DFT results

1. Fe4Pt2Pd2Ni (C2/m), (100) face, 21.5 Å film: PET-OMat-S (machine-learned potential) surface formation energy 1.89 J m⁻²
2. Ti4NO (I4_1md), (110) face, 12.3 Å film: LDA (remark: doubtful: it includes the strain energy of another functional's geometry) surface formation energy 3.33 J m⁻²
3. CaV3O8 (C2/m), (110) face, 14.0 Å film: PET-OMat-S (machine-learned potential) surface formation energy 1.05 J m⁻²
4. Zr2Mo2C3 (R3m), (11-20) face, 4.7 Å film: PBEsol surface formation energy 2.72 J m⁻²
5. ordered Rb2S0.5Se0.5 (P4/mmm), (101) face, 4.5 Å film: r2SCAN+D3(BJ) surface formation energy 0.22 J m⁻²
6. Y2Ge3N4O3 (P-42_1m), (100) face, 11.7 Å film: HSEsol (remark: doubtful: it includes the strain energy of another functional's geometry) surface formation energy 1.90 J m⁻²
7. Nb8Au (I4/mmm), (101) face, 12.7 Å film: r²SCAN surface formation energy 2.48 J m⁻²
8. HfSnSe2Te2 (C2/m), (100) face, 12.5 Å film: TM (remark: doubtful: it includes the strain energy of another functional's geometry) surface formation energy 0.06 J m⁻²
9. Y2SnTe4 (C2/m), (001) face, 20.3 Å film: r²SCAN surface formation energy 0.89 J m⁻²
10. NbW (P4/nmm), (001) face, 12.9 Å film: r²SCAN surface formation energy 3.03 J m⁻²
11. Y2IrNi (P2_1/m), (100) face, 10.4 Å film: PET-OMat-S (machine-learned potential) surface formation energy 0.81 J m⁻²
12. Li2Ba2SbBi (P-6m2), (11-20) face, 12.3 Å film: PBEsol surface formation energy 0.69 J m⁻²
13. Zr8Cu (I4/mmm), (100) face, 18.9 Å film: EAM (force field) surface formation energy 1.46 J m⁻²
14. MgBeSe2 (P3m1), (11-20) face, 7.8 Å film: PBEsol+D3(BJ) (remark: doubtful: it includes the strain energy of another functional's geometry) surface formation energy 0.68 J m⁻²
15. Y2CS (P63/mmc), (11-20) surface, 3.7 Å film: HSE06 surface formation energy 1.16 J m⁻²
16. AuGaTe3 (P-1), (010) surface, 6.4 Å film: PBEsol surface formation energy 0.22 J m⁻²